Calculated properties

At the r²SCANh level, As4 Ge1 Si4 (space group Pa-3, no. 205) shows a heat of formation of 0.04 eV/atom.
According to r²SCAN, the (201) surface of C3 Ti4 (space group Cmmm, no. 65) has a work function of 3.97 eV.
At the r²SCAN+rVV10 level, cristobalite-like BPO4 shows a crystallographic density D_x of 2.85 g cm⁻³, a decomposition energy (negative if stable) of -182 meV per atom and a cohesive energy of 6.06 eV/atom. Measurements on BPO4 (I-4) find a density of 2.81 g/cm³.
According to the Bethe-Salpeter equation for an X-ray absorption spectrum (on r²SCAN's bands), Al1 F5 H1 O1 Rb2 (space group P2, no. 3) has a X-ray absorption cross section at the first maximum of the oxygen K edge from the Bethe–Salpeter equation of 6.05 Mb.